1. LaPt (#63), (001) top surface, current along [100], single crystal with fully diffuse surfaces: r2SCAN + a Boltzmann size-effect model (remark: not checked against measurements; its bulk resistivity comes from a calculation that missed its lab check) 295 K resistivity of a square nanowire, 5 nm × 5 nm cross-section 37.9 μΩ cm, 295 K resistivity of a square nanowire, 10 nm × 10 nm cross-section 28.2 μΩ cm, 295 K resistivity of a square nanowire, 20 nm × 20 nm cross-section 23.5 μΩ cm
2. Zr2Al (#140), averaged over orientations, single crystal with fully diffuse surfaces: r2SCAN+SOC + a Boltzmann size-effect model (remark: not checked against measurements; its bulk resistivity comes from a calculation that missed its lab check) 295 K resistivity of a square nanowire, 5 nm × 5 nm cross-section 72.3 μΩ cm, 295 K resistivity of a square nanowire, 10 nm × 10 nm cross-section 58.4 μΩ cm, 295 K resistivity of a square nanowire, 20 nm × 20 nm cross-section 51.8 μΩ cm, 295 K resistivity of a square nanowire, 50 nm × 50 nm cross-section 48.1 μΩ cm
3. D022 Al3Ta, (111) top surface, current in that plane and perpendicular to [1-10], single crystal with fully diffuse surfaces, D022 structure: r2SCAN + a Boltzmann size-effect model (remark: not checked against measurements; its bulk resistivity comes from a calculation that missed its lab check) 295 K resistivity of a square nanowire, 5 nm × 5 nm cross-section 115 μΩ cm, 295 K resistivity of a square nanowire, 10 nm × 10 nm cross-section 73.7 μΩ cm, 295 K resistivity of a square nanowire, 20 nm × 20 nm cross-section 51.2 μΩ cm
4. half-Heusler MgPdSb (#216), averaged over orientations, single crystal with fully diffuse surfaces: RPBE + a Boltzmann size-effect model (remark: not checked against measurements; its bulk resistivity comes from a calculation that missed its lab check) 295 K resistivity of a square nanowire, 5 nm × 5 nm cross-section 35.5 μΩ cm, 295 K resistivity of a square nanowire, 10 nm × 10 nm cross-section 23.7 μΩ cm, 295 K resistivity of a square nanowire, 20 nm × 20 nm cross-section 17.7 μΩ cm, 295 K resistivity of a square nanowire, 50 nm × 50 nm cross-section 14.3 μΩ cm
5. OsAl (#221), averaged over orientations, single crystal with fully diffuse surfaces: PBEsol + a Boltzmann size-effect model (remark: not checked against measurements; its bulk resistivity comes from a calculation that missed its lab check) 295 K resistivity of a square nanowire, 5 nm × 5 nm cross-section 17.4 μΩ cm, 295 K resistivity of a square nanowire, 10 nm × 10 nm cross-section 11.7 μΩ cm, 295 K resistivity of a square nanowire, 20 nm × 20 nm cross-section 8.78 μΩ cm, 295 K resistivity of a square nanowire, 50 nm × 50 nm cross-section 7.14 μΩ cm
6. CaZn2Al2 (#139), (100) top surface, current along [010], single crystal with fully diffuse surfaces: r2SCAN + a Boltzmann size-effect model (remark: not checked against measurements; its bulk resistivity comes from a calculation that missed its lab check) 295 K resistivity of a square nanowire, 5 nm × 5 nm cross-section 28.8 μΩ cm, 295 K resistivity of a square nanowire, 10 nm × 10 nm cross-section 18.2 μΩ cm, 295 K resistivity of a square nanowire, 20 nm × 20 nm cross-section 12.8 μΩ cm
7. Pt2Mo-type VNi2, (010) top surface, current along [100], single crystal with fully diffuse surfaces: r2SCAN + a Boltzmann size-effect model (remark: not checked against measurements; its bulk resistivity comes from a calculation that missed its lab check) 295 K resistivity of a square nanowire, 5 nm × 5 nm cross-section 15.7 μΩ cm, 295 K resistivity of a square nanowire, 10 nm × 10 nm cross-section 12.3 μΩ cm, 295 K resistivity of a square nanowire, 20 nm × 20 nm cross-section 10.7 μΩ cm
8. Ta3B2 (#127), (101) top surface, current along [010], single crystal with fully diffuse surfaces: r2SCAN + a Boltzmann size-effect model (remark: not checked against measurements; its bulk resistivity comes from a calculation that missed its lab check) 295 K resistivity of a square nanowire, 5 nm × 5 nm cross-section 58.1 μΩ cm, 295 K resistivity of a square nanowire, 10 nm × 10 nm cross-section 34.4 μΩ cm, 295 K resistivity of a square nanowire, 20 nm × 20 nm cross-section 22.3 μΩ cm
9. Cu (Fm-3m), (111) top surface, current in that plane and perpendicular to [10-1], single crystal with fully diffuse surfaces: r2SCAN + a Boltzmann size-effect model (remark: not checked against measurements) 295 K resistivity of a square nanowire, 5 nm × 5 nm cross-section 15.5 μΩ cm, 295 K resistivity of a square nanowire, 10 nm × 10 nm cross-section 8.55 μΩ cm, 295 K resistivity of a square nanowire, 20 nm × 20 nm cross-section 5.05 μΩ cm
10. SrAu5 (#191), averaged over orientations, single crystal with fully diffuse surfaces: r2SCAN+SOC + a Boltzmann size-effect model (remark: not checked against measurements; its bulk resistivity comes from a calculation that missed its lab check) 295 K resistivity of a square nanowire, 5 nm × 5 nm cross-section 57.7 μΩ cm, 295 K resistivity of a square nanowire, 10 nm × 10 nm cross-section 40.2 μΩ cm, 295 K resistivity of a square nanowire, 20 nm × 20 nm cross-section 31.4 μΩ cm, 295 K resistivity of a square nanowire, 50 nm × 50 nm cross-section 26.4 μΩ cm
11. MgAu2Ga (#194), averaged over orientations, single crystal with fully diffuse surfaces: r2SCAN+SOC + a Boltzmann size-effect model (remark: not checked against measurements; its bulk resistivity comes from a calculation that missed its lab check) 295 K resistivity of a square nanowire, 5 nm × 5 nm cross-section 47.7 μΩ cm, 295 K resistivity of a square nanowire, 10 nm × 10 nm cross-section 29.7 μΩ cm, 295 K resistivity of a square nanowire, 20 nm × 20 nm cross-section 20.5 μΩ cm, 295 K resistivity of a square nanowire, 50 nm × 50 nm cross-section 15.1 μΩ cm
12. γ-MoNi3, (010) top surface, current along [100], single crystal with fully diffuse surfaces, with the a axis shorter than b: r2SCAN + a Boltzmann size-effect model (remark: not checked against measurements; its bulk resistivity comes from a calculation that missed its lab check) 295 K resistivity of a square nanowire, 5 nm × 5 nm cross-section 98.0 μΩ cm, 295 K resistivity of a square nanowire, 10 nm × 10 nm cross-section 69.3 μΩ cm, 295 K resistivity of a square nanowire, 20 nm × 20 nm cross-section 55.7 μΩ cm